compound & space group & case & method & remark & surface energy [J/m2] \\
\hline
orthorhombic Ca1 Ge1 & Cmcm & (010) surface plane & r²SCAN & - & 0.5 \\
Zr5Ge2 & C2/c & (20-1) surface & r²SCAN & - & 1.7 \\
monoclinic As1 Cl3 Cs4 & P21 & (101) surface plane & r2SCAN+rVV10 & - & 0.2 \\
triclinic Ag1 Al13 Na2 Te20 & P1 & (1-10) surface plane & r²SCAN & - & 0.2 \\
Y3Ge5Br & Pmmn & (001) surface & GGA-PBEsol & - & 0.1 \\
Y2Mg2NiCuBi4 & R3m & (01-18) surface, no spin & r2SCAN+rVV10 & - & 0.9 \\
Nb5WOs2 & P3121 & (11-22) surface & r²SCAN & - & 3.1 \\
VTcSi4 & Cmmm & (131) surface & r²SCAN & - & 2.2 \\
LuPa3N4 & Cmmm & (111) surface & r²SCAN & - & 2.0 \\
tetragonal scheelite BiVO4 & I41/a & (112) surface & r2SCAN+rVV10 & - & 0.7 \\
Li3CuGaAl3Ge8N16 & P1 & (001) surface & r²SCAN & may be polar & 2.2 \\
tetragonal B2 Ge1 Ta5 & I4/mcm & (114) surface plane & r²SCAN & - & 3.0 \\
tetragonal Ca1 Cu3 Ga1 & I4mm & (101) surface plane & GGA-PBEsol & - & 1.0 \\
monoclinic Ni2 Sb1 Ta1 Te2 & P21/m & (10-1) surface plane, spin-restricted & r2SCAN+rVV10 & - & 0.2 \\
rhombohedral Ga3 In1 S5 & R32 & (21-31) surface plane & r2SCAN+rVV10 & perhaps lowered by a distortion & 0.4 \\
triclinic Fe5 Mg3 Na2 O10 & P-1 & (001) surface plane & r2SCAN+U+rVV10 & - & 0.7 \\
tetragonal Hf3N4 (hafnium(IV) nitride) & I4/mmm & (001) surface plane & r²SCAN & - & 1.4 \\
monoclinic Nb3 O7 & C2/m & (20-1) surface plane & r²SCAN & - & 0.8 \\
C49 titanium disilicide & - & (151) surface plane & r²SCAN & - & 1.8 \\
tetragonal In4 Sb3 Se1 & I-42m & (213) surface plane & r2SCAN+rVV10 & - & 0.4 \\
CaTiO3 & R-3 & (01-12) surface & r²SCAN & - & 0.9 \\
Ba2SrSiO5 & I4/mcm & (111) surface & r²SCAN & perhaps lowered by a distortion & 0.8 \\
tetragonal Nb29 O31 Ta1 & P4 & (100) surface plane & r²SCAN & - & 1.7 \\
Al2AsP & P-4m2 & (112) surface & r²SCAN & - & 0.9 \\
Ag2MgCl4 & Fd-3m & (111) surface & r2SCAN+rVV10 & - & 0.3 \\
tetragonal As1 Cu2 O4 & I41/amd & (101) surface plane & r²SCAN & - & 0.7 \\
YRh5 & P6/mmm & (21-31) surface & r²SCAN & - & 2.0 \\
PbSiC2 & P3m1 & (11-21) surface & r²SCAN & may be polar & 0.3 \\
orthorhombic Cu4 Li1 Th1 & Cmmm & (201) surface plane & r²SCAN & - & 1.2 \\
hexagonal Ga1 N1 Ti2 & P63/mmc & (10-11) surface plane & r²SCAN & - & 2.0 \\
monoclinic Ca1 F2 K1 N1 Sr1 & P21/m & (001) surface plane & r²SCAN & may be polar & 1.0 \\
trigonal Ac2O3 (actinium oxide) & P-3m1 & (01-11) surface plane & r2SCAN+rVV10 & - & 0.9 \\